compound, symmetry, theory, formation energy from the elements [eV atom⁻¹]
PbSbSe2F, P4/nmm, r²SCAN+rVV10, -1.05
PdCu2Ga3, Pmc21, r2SCAN meta-GGA, -0.24